Calculated properties

formula & symmetry & system & functional & remark & result \\
\hline
monoclinic In5Co2Zr4 & P2/m, monoclinic & under biaxial strain of +3% in the (001) plane & PBEsol & - & DOS within ~0.4 eV of EF 0.562 states/eV per atom; strain energy 17.00 meV per atom; half-trace of the in-plane stress tensor (compression negative) 4.700 GPa \\
monoclinic Ni4Ti4GeSi3 & Pm, monoclinic & - & LDA (VWN) & - & DOS within ~0.4 eV of EF 0.541 states/eV per atom \\
tetragonal MnIr & P4/mmm, tetragonal & - & PBE & doubtful: the run may have ended in a false, metastable or unconverged electronic or spin state & DOS within ~0.4 eV of EF 1.066 states/eV per atom; largest local spin magnetic moment μ_spin 2.850 μB \\
V3TaNb2C6 & P-6 & +2.4% shear strain between [11-20] and [1-100] & r2SCAN & - & DOS within ~0.4 eV of EF 0.464 states/eV per atom \\
RuIrO4 & P-421m & -1.5% biaxial strain in the (110) plane & r²SCAN+rVV10 & - & DOS within ~0.4 eV of EF 0.450 states/eV per atom \\
monoclinic TaSi2C3 & Cm, monoclinic & - & optB88-vdW & - & DOS within ~0.4 eV of EF 0.284 states/eV per atom \\
W3SeO12 & P4mm & at 4 GPa & PBE & doubtful & DOS within ~0.4 eV of EF 0.084 states/eV per atom \\
hexagonal Al6Au4Rb & P-6m2, hexagonal & - & PBEsol & - & DOS within ~0.4 eV of EF 0.290 states/eV per atom \\
monoclinic Ni6PtIrSi8 & Pm, monoclinic & under biaxial strain of -1.2% in the (001) plane & PBEsol & - & DOS within ~0.4 eV of EF 0.283 states/eV per atom; strain energy 3.715 meV per atom; half-trace of the in-plane stress tensor (compression negative) -3.887 GPa \\
monoclinic VHf2N3 & P2_1/m, monoclinic & nonmagnetic calculation & LDA & - & DOS within ~0.4 eV of EF 0.457 states/eV per atom \\
monoclinic Ti2WHf3N6 & C2/m, monoclinic & - & LAK & - & DOS within ~0.4 eV of EF 0.407 states/eV per atom \\
daubréelite (iron chromium sulfide) & - & under biaxial strain of -1% in the (001) plane & PBE & not the ground state; doubtful & DOS within ~0.4 eV of EF 0.657 states/eV per atom; spin polarisation near the Fermi level -37.90 % \\
Ge2Sn & P3m1 & - & PW91 & - & DOS within ~0.4 eV of EF 0.147 states/eV per atom \\
trigonal NbTaTiC3 & P3m1, trigonal & - & WC & - & DOS within ~0.4 eV of EF 0.319 states/eV per atom \\
trigonal WNb6C2N5 & P3m1, trigonal & - & LAK & - & DOS within ~0.4 eV of EF 0.269 states/eV per atom \\
Al8C3Ge3 & C2/m & - & PBEsol & - & DOS within ~0.4 eV of EF 0.223 states/eV per atom \\
cubic gadolinium monosulfide & Fm-3m, cubic & - & r2SCAN & - & DOS within ~0.4 eV of EF 0.463 states/eV per atom; largest local spin magnetic moment μ_spin 6.816 μB \\
monoclinic Re2Sn2S7Se & Pm, monoclinic & - & LDA & - & DOS within ~0.4 eV of EF 0.369 states/eV per atom \\
Sn4S3SeTe4 & P3m1 & +3.6% shear strain between [11-20] and [1-100] & revPBE+D3(BJ) & doubtful: the average over energy may be far from the value at the Fermi level itself, and can even change the other way & DOS within ~0.4 eV of EF 0.395 states/eV per atom \\
GaAl2B3N6 & P3m1 & at 4 GPa & LDA & - & DOS within ~0.4 eV of EF 0.039 states/eV per atom \\
monoclinic VTiNb2O8 & Cm, monoclinic & - & PBE & - & DOS within ~0.4 eV of EF 0.396 states/eV per atom; spin polarisation near the Fermi level 52.41 %; largest local spin magnetic moment μ_spin 1.684 μB \\
orthorhombic Mo3O5Se4 & Amm2, orthorhombic & - & PBEsol & - & DOS within ~0.4 eV of EF 0.350 states/eV per atom \\
orthorhombic ordered TiSi0.5Ge1.5 & C222_1, orthorhombic & - & revPBE & - & DOS within ~0.4 eV of EF 0.362 states/eV per atom \\
NbW2MoS8 & P3m1 & -0.5% biaxial strain in the (0001) plane & GFN1-xTB (tight binding) & doubtful: it relaxed to a cell whose proportions differ from the given one's by over 8% & DOS within ~0.4 eV of EF 0.261 states/eV per atom; strain energy 0.484 meV per atom; half-trace of the in-plane stress tensor (compression negative) -1.030 GPa \\